Calculated properties

crystal	system	method	remark	energy change from the starting configuration at s = 2.14 Å [meV per 5-atom cell]	energy change from the starting configuration at s = 2.36 Å [meV per 5-atom cell]
an α-In2Se3-type monolayer of Al2Se3	uniform polarization reversal at fixed lattice, starting with the fourfold metal below and sixfold above, s is the path length over all atoms	r2SCAN+rVV10	not checked against measurements	144.0	144.9